First-principles data

Formula & Case & Functional & Remark & Average cation charge from Bader analysis in cation layer 1 [e] & Average cation charge from Bader analysis in cation layer 2 [e] & Average cation charge from Bader analysis in cation layer 3 [e] & Average cation charge from Bader analysis in cation layer 4 [e] & Average cation charge from Bader analysis in cation layer 5 [e] & Average cation charge from Bader analysis in cation layer 6 [e] \\
\hline
zero-bias MIM junction of FE Hf₀.₅Zr₀.₅O₂(111) (Pca2_1) with Ru(0001) on both sides & 6 cation planes thick, ordered alloy, hcp Ru strained to fit the film, abrupt single-domain model, polarization counted from cubic fluorite, with 1/2 F added for each outermost cation at its top interface, polarized toward the top interface, planes counted from the interface that the polarization points away from & r²SCAN+rVV10 & not checked against measurements & 2.57 & 2.67 & 2.67 & 2.67 & 2.67 & 2.59 \\